{"formula": "ordered W0.5Mo0.5Se2", "sg": "P-6m2", "case": "Re_Mo", "xc": "r²SCAN+rVV10 with HSE06 band edges", "zero-phonon line energy E_ZPL for capture of a hole by the defect with charge 0 [eV]": 0.91, "Franck–Condon shift for hole capture at charge 0 [eV]": 0.18, "⟨ħω⟩ (h⁺ capture, initial q = 0) [meV]": 20, "lower bound on the Huang–Rhys factor S for hole capture in charge state 0": 9.1, "classical NMP hole-capture barrier (initial charge state 0) [eV]": 0.74, "E_em (radiative h⁺ capture, initial charge 0) [eV]": 0.73}
{"formula": "Y4RhIr2", "sg": "R-3m", "case": "(0001) surface, ending in Y over Ir", "xc": "r2SCAN", "WF [eV]": 2.52}
{"formula": "In2AuZr3", "sg": "P4/mmm", "case": "(100)-oriented surface, 3 Zr termination above AuIn2 and, on the other side, AuIn2 termination above 3 Zr", "xc": "r2SCAN", "average surface energy of the two slab faces [J m-2]": 1.72, "half the trace of the mean surface stress tensor (tensile positive) [N/m]": 1.1}
{"formula": "Ge7Si25", "sg": "P1", "xc": "r²SCAN with HSE06 band edges", "remark": "only lower bounds", "p-type Fermi-level pinning energy relative to the valence band maximum [eV]": -1.49, "n-type pinning energy below the conduction band minimum [eV]": -0.91}
{"formula": "LaRh0.733Pt0.267", "sg": "Cmcm", "case": "random mixed crystal", "xc": "r2SCAN", "mean separation between nearest-neighbor lanthanum and rhodium atoms [Å]": 3.06, "mean separation between nearest-neighbor lanthanum and platinum atoms [Å]": 3.10, "mean nearest-neighbour Rh–Rh distance [Å]": 2.96, "mean separation between nearest-neighbor rhodium and platinum atoms [Å]": 2.94, "mean nearest-neighbour Pt–Pt distance [Å]": 2.94}
{"formula": "Ga3CuP2Se2", "sg": "P-4m2", "case": "(114)-oriented surface, Ga3CuP2Se2 termination above Ga3CuP2Se2", "xc": "r2SCAN", "half the trace of the surface stress tensor (tensile positive) [N/m]": 0.6}
{"formula": "TiAs2O7", "sg": "C2/c", "case": "F on O's site, site 8f at 0.11 0.18 0.13", "xc": "HSE06", "(+/-) level relative to the valence band maximum [eV]": 3.43, "(+/-) level's depth below the conduction band minimum [eV]": 1.15}
{"formula": "NiAs-type TiSe", "sg": "P63/mmc", "case": "v_Se⁰, under selenium-rich conditions", "xc": "r2SCAN", "remark": "Another defect let the crystal relax to a form that is 12 meV per atom lower, so the crystal is unstable at 0 K, and these numbers are for the undistorted form", "defect formation energy without geometry optimisation [eV]": 4.51, "change in net magnetisation [μ_B]": 0.3}